Calculated properties

Compound & Space group & Case & Theory & Remark & Result \\
\hline
clean Ta(110) & - & ordered monolayer of the thiol C6H6S (R-SH → RS* + ½ H2, R = phenyl), 3.72 molecules per nm², 2 per cell & rev-vdW-DF2 & this kind of calculation missed its lab check; such tilts were far too large; a ring has leant over, and binds through its carbons; a packing with broken molecules is lower, so the layer may not last & mean tilt of the tails from the surface normal 51.5 degrees \\
reaction of SiHCl3 with CH3CH(CH3)OH to form SiHCl2OCH(CH3)2 and HCl in the gas phase & - & - & ωB97X-D3(BJ) & - & reaction entropy at 298 K and 1 bar -28.9 J/(mol K) \\
Br-covered Pd(111) at a coverage of 15.3 Br atoms/nm², starting from the clean surface & - & removal of one surface atom as Pd(g), 0.79 nm² cell & r2SCAN+rVV10 & not checked against measurements; a rebuilt layer, which a real surface needn't reach; an upper bound; its electronic state is in doubt; r2SCAN+rVV10's magnetism here may be an artefact & removal energy (at the easiest site found, with any ligands taken from the surface) 4.63 eV \\
reaction H2* + Br* → HBr* + H* on Sc/Si-terminated ScSi(010) (axes c < a < b) & - & - & r2SCAN+rVV10//rev-vdW-DF2 & not checked against measurements & reaction energy (each species adsorbed separately) 2.19 eV \\
A-type lanthana & - & tin dopant on a lanthanum site (SnLa), net spin 0 μB at charge +1 and 1 μB at charge 0, in a metastable form at charge 0 & HISS + one-dimensional multiphonon theory with HSE06 coupling & one charge is never the lowest (negative U); one vibration describes it poorly; from an extrapolated curve; other routes probably dominate; such values missed their lab check badly, and real capture can be far faster & direct multiphonon capture cross-section at 300 K (electron capture at charge +1) 2.1e-16 cm² \\
zinc blende AlN with In on 4.17% of the cation sites and Gd on 4.17% of the cation sites & - & stress-free, one quasi-random Al44In2Gd2N48 cell & HSE06 on r2SCAN+rVV10 geometries & not checked against measurements & energy relative to the wurtzite phase 52.6 meV per formula unit \\
reaction of HF with SiH2(GeH3)–GeH3 (model compound for SiGe) that cleaves the Si–Ge linkage in aqueous solution & - & 6 further explicit waters, etchant at 1 mol/L, associative path & r2SCAN-D4/SMD//B3LYP-D4 & this method missed its lab check; in ωB97M-V/SMD it lies below a neighboring minimum, so is no barrier from that side & Gibbs energy of the third transition state relative to the separated reactants (H transfer, 25 °C) 85.7 kJ/mol \\
hydroxylated wurtzite ZnO(0001), with 5.6 bridging OH per nm² & - & surface Zn atom (bonded to 3 O, and to N of the adsorbate; 1.2 Å below the adsorbate-free surface's top heavy atom; one of 2 alike) beside the adsorbed product of the step O-H* + Sn(tBu)(NMe2)3 → O-Sn(tBu)(NMe2)2* + HNMe2, coverage 0.92 per nm² & HSE06 ΔSCF on r2SCAN+rVV10 geometries & its lab check passed, but had no case like this; the slab has an unscreened polarization field; the slab's own field lowers the top's lines by roughly 0.2 eV against the substrate's; its calibration, in a metal, may not carry over; the product may have lower forms & core-level Zn 2p3/2 binding energy (from the vacuum level of the adsorbate-free surface, calibrated to one measured line) 1024.16 eV \\
oxidative addition of SiH2Cl2 to Ir(C2H4)(acac) in the gas phase, giving Ir(SiH2Cl)(C2H4)(acac)Cl & - & acac: acetylacetonate & r2SCAN-D4//ωB97X-D3(BJ) & the same calculation in ωB97M-V missed its lab check on transition metals' reaction enthalpies & reaction enthalpy at 298 K -200.6 kJ/mol \\
CaF2 & Fm-3m & Al migration by the interstitial mechanism, path: the lowest for long-range travel, charge +1 & DFT-PBEsol & a rival form or path lies close; not checked against measurements & migration volume (positive if pressure raises the barrier) 3.5 Å³; slope of the migration barrier with tensile biaxial strain in the (001) plane (minimum over orientations) -42 meV/%; slope of the migration barrier with tensile biaxial strain in the (001) plane (maximum over orientations) -20 meV/%; slope of the migration barrier with tensile strain under uniaxial stress along [110] (minimum over orientations) -87 meV/%; slope of the migration barrier with tensile strain under uniaxial stress along [110] (maximum over orientations) 66 meV/% \\
reaction Ni(CH2CHCH2)* → Ni* + CH2CHCH2* on Al-terminated Ni2Al3(10-11) & - & - & RPBE//rev-vdW-DF2 & this method puts whole depositions too far uphill & reaction energy (each species adsorbed separately) 0.15 eV \\
clean anatase TiO2(001) with adsorbed O2 & - & coverage 0.78 per nm², intact & RPBE-D3//r2SCAN+rVV10 & not checked against measurements; the real surface's reconstruction is left out; the surface is metastable, as it has a lower form & adsorption energy (negative if bound) -0.06 eV \\
monoclinic ZrO2 & P21/c & N on O's site next to Y on Zr's site, charge +1, spin 1/2, on the O site with 3 Zr at a mean 2.09 Å, about C1 symmetry, nucleus: Zr with 6 O at 2.07 to 2.28 Å and 1 N at 2.28 Å, 2.28 Å from the atom with the most spin & DD-PBE0 on HSE06 geometries & the isotropic part is numerically unsure by about 3 MHz; the isotropic part lacks core polarization & isotropic ⁹¹Zr hyperfine coupling a 8.97 MHz \\
HfZrO4 (HZO) & Pc & silver dopant on a hafnium site (AgHf), polar orthorhombic phase, Hf and Zr in alternate (001) planes, charge +1, spin 1, about C1 symmetry, nucleus: Zr with 7 O at 2.02 to 2.26 Å, 4.37 Å from the atom with the most spin & r2SCAN on HSE06 geometries & hardly checked against measurements for such a metal; a lower, rearranged state exists; the isotropic part lacks core polarization; in a test radical the isotropic part was over 25% off the all-electron value & axial ⁹¹Zr hyperfine coupling b (A∥ = a + 2b) -0.40 MHz \\
Au (gold) & Fm-3m & nitrogen interstitial migration, at the highest saddle for diffusion in three dimensions, N next to 6 Au & DFT-r2SCAN & - & Bader charge of N -0.76 e; Bader volume of N 9.2 Å³ \\
otherwise H-saturated 3C-SiC(001)-2×1 slab & - & reaction CH3* + H* → CH2* + H2(g) (elimination from an adsorbed fragment; the group's H leaves with the other site's H) at the two atoms of one dimer (Si-CH3 and Si-H), 1.52 nm² cell & transition-state theory on rev-vdW-DF2//r2SCAN+rVV10 & not checked against measurements; a spin crossing wasn't calculated & log10 of the rate constant of crossing the barrier in s⁻¹ (1100 °C) 3.0; log10 of the rate constant of crossing the barrier in s⁻¹ (1350 °C) 4.8; log10 of the rate constant of crossing the barrier in s⁻¹ (1600 °C) 6.1 \\
anatase TiO2 supercell of 12 formula units containing 3 substitutional B (Ti site) and 1 interstitial B & - & lowest arrangement found, stress-free, space group P1, the ideal anatase cell's axes a ≤ b & DFT (LDA) & not checked against measurements; includes local shifts around the defects & mean polar displacement of Ti along a 0.121 Å; mean polar displacement of Ti along b 0.010 Å; mean polar displacement of Ti along c 0.072 Å; ionic polarization from formal charges 21.6 μC/cm² \\
gaseous SnCl3(dmae) & - & name: trichloro(2-dimethylaminoethoxo)tin & binary-encounter-Bethe (BEB) theory on G0W0 levels//ωB97X-D3(BJ) & not checked against measurements & total electron-impact ionization cross section at 12 eV 0.610 Å²; total electron-impact ionization cross section at 15 eV 3.75 Å²; total electron-impact ionization cross section at 20 eV 10.2 Å²; total electron-impact ionization cross section at 30 eV 19.5 Å²; total electron-impact ionization cross section at 50 eV 27.1 Å²; total electron-impact ionization cross section at 70 eV 28.6 Å² \\
TaN/o-Hf0.5Zr0.5O2/TaN stack in short circuit ((001)-oriented Pca2_1 film, Ta-terminated (111) electrodes) & - & 8 cation planes thick, ordered alloy, rock-salt TaN strained to fit the film, abrupt single-domain model, polarization counted from cubic fluorite, with 1/2 F added for each outermost cation at its top interface, polarized toward the top interface & PBEsol with a finer k-mesh on r2SCAN+rVV10 geometries & the same calculation in HSE06 missed its lab check; an electrode reconstructed & electron barrier (interface that the polarization points away from) 0.81 eV; electron barrier (interface that the polarization points toward) 0.71 eV; hole barrier (interface that the polarization points away from) 3.24 eV; hole barrier (interface that the polarization points toward) 3.35 eV \\
splitting of surface-bound N2H4 into 2 surface-bound NH2 fragments on the (321) face of molybdenum already carrying 9.0 CO per square nanometer & - & 1.11 nm² cell & harmonic transition-state theory on optB88-vdW//rev-vdW-DF2 & the same calculation in rev-vdW-DF2 missed its lab check on clean surfaces' barriers; the layer rearranges into a lower form than its reference; the layer has a lower arrangement that the search missed; counts from the reactant's rearranged layer; the search may have missed a lower arrangement of the layer & log10 of the forward rate constant in s⁻¹ (200 °C) 10.2; log10 of the forward rate constant in s⁻¹ (300 °C) 10.8; log10 of the forward rate constant in s⁻¹ (400 °C) 11.2 \\
wurtzite AlN & P63mc & Si on Al's site next to a vacancy of N, net spin 0 μB at charge +2 and 1 μB at charge +1 & DFT-r2SCAN & the pair isn't bound at some charges; this method missed its lab check & transition level above valence band (+2/+1) 2.52 eV; transition level below conduction band (+2/+1) 2.38 eV \\
reaction Zr(MeCp)2(CH3)* → Zr(MeCp)(CH3)* + (MeCp)* on Si-terminated ZrSi2(021) (axes c < a < b) & - & - & harmonic transition-state theory on RPBE//rev-vdW-DF2 & DFT didn't follow the whole path; further bonds break past the saddle & log10 of the forward rate constant in s⁻¹ (200 °C) 6.0; log10 of the forward rate constant in s⁻¹ (300 °C) 7.4; log10 of the forward rate constant in s⁻¹ (400 °C) 8.3; log10 of the backward rate constant in s⁻¹ (300 °C, per site at unit coverages) 3.6 \\
the reaction AlI3* → AlI2* + I* on Al-terminated γ-TiAl(110) precovered with 3.7 CH3CH(CH3)O per nm² & - & 1.37 nm² cell & harmonic transition-state theory on rev-vdW-DF2 & this method missed its lab check on clean surfaces' barriers; the surface itself rearranges; the layer rearranges into a higher form than its reference, and a lower one may exist; it may split as it lands; the saddle has no imaginary mode on a rigid slab; the search may have missed a lower arrangement of the layer; the barrier may be too low, as DFT didn't follow the whole path; an earlier saddle may be higher; may be too fast, as any rise to the separated fragments isn't counted & log10 of the forward rate constant in s⁻¹ (200 °C) 9.8; log10 of the forward rate constant in s⁻¹ (300 °C) 10.2; log10 of the forward rate constant in s⁻¹ (400 °C) 10.6 \\
interstitial F at the coincidence interface of tetragonal MoSi2(110) with N-terminated WC-type TaN(0001) & - & one solute atom per 0.71 nm², matched at 4:9 surface cells, rotated by 0.1°, TaN strained by 2.8% and 2.5% & RPBE & not checked against measurements; an idealized interface, with no sites tried inside the TaN & segregation energy from an interstitial site in bulk MoSi2 (negative if bound) (most stable site) -4.78 eV \\
rutile stannic oxide & - & oxygen vacancy defect (VO), net spin 0 μB at charge +2 and 1 μB at charge +1 & DD-r2SCAN & such values missed their lab check & vertical photoionization energy (electron release from charge +1) 2.02 eV; vertical emission energy if radiative (hole capture at charge +1) 1.97 eV \\
perovskite-phase CaTiO3 with 1 magnesium and 1 tungsten co-substituted for titanium in every 8 formula units & - & lowest arrangement found, stress-free, space group P1, pseudocubic axes a ≤ b ≤ c & DFT-PBEsol & the same calculation in PBEsol on the r2SCAN+rVV10 structure missed its lab check & optical permittivity along a 5.72; optical permittivity along b 5.77; optical permittivity along c 5.68 \\
Cl diffusion along the Σ5 (001) twist grain boundary in fcc Ir & - & - & DFT-PBEsol & the same calculation in r2SCAN missed its lab check & migration barrier of the pair of substitutional Cl and a vacancy on Ir sites (along [310]) 2.36 eV; migration barrier of the pair of substitutional Cl and a vacancy on Ir sites (along [-130]) 2.36 eV \\
amorphous MgSiO3 & - & reaction Mg-O + NH3 → Mg-NH2 + H-O of one molecule with one Mg-O bond, at one 2.09 Å bond picked as typical, with the attacked Mg bonded to 5 O, and the leaving O to 1 Si and 3 Mg at angles of 91°, 95° and 104° to the bond, with the molecule beside it, before it reacts & r2SCAN+rVV10 & a learned potential made the glass; other bonds change too & distance from the attacked Mg to the leaving O 2.08 Å; distance from the attacked Mg to the molecule's N 2.80 Å; distance from the molecule's N to the transferred H 1.02 Å; distance from the leaving O to the transferred H 3.06 Å \\
Si-rich a-SiN:H with 13 at.% H (Si52N56H16 model) & - & reaction Si-H + NH3 → Si-NH2 + H2 of one molecule with one Si-H bond, at one 1.48 Å bond picked for a low transition state, with the attacked Si bonded to 1 H and 3 N, and the leaving H to 1 Si & rev-vdW-DF2 on r2SCAN+rVV10 geometries & not checked against measurements; the glass is a bond-switching model; other bonds change too & energy of the molecule beside the bond before it reacts (relative to the free gas and the empty glass) -0.54 eV \\
cubic Sc2O3 & Ia-3 & Ru on Sc's site, on the 8a site with 6 O neighbours at a mean 2.12 Å & DD-RSH-CAM & - & distance from the Ru atom to its nearest neighbour, O (charge +4) 1.86 Å; displacement of the Ru atom from the lattice site (charge +4) 0.10 Å; distance from the Ru atom to its nearest neighbour, O (charge +2) 1.94 Å; displacement of the Ru atom from the lattice site (charge +2) 0.00 Å; distance from the Ru atom to its nearest neighbour, O (charge +1) 2.00 Å; displacement of the Ru atom from the lattice site (charge +1) 0.00 Å \\
the reactant complex of the gas-phase ligand exchange NbH2F3 + BH3 → NbH3F2 + BH2F & - & singlet & PW6B95-D3(BJ)//ωB97X-D3(BJ) & not checked against measurements & enthalpy at 298 K relative to the separated reactants -189.7 kJ/mol \\
the gas-phase dissociative electron attachment e⁻ + PtCl2(PMe3) → PtCl(PMe3) + Cl⁻ & - & - & ωB97M-V//ωB97X-D3(BJ) & not checked against measurements; includes a large, rough spin-orbit shift & thermochemical threshold energy at 0 K -0.24 eV \\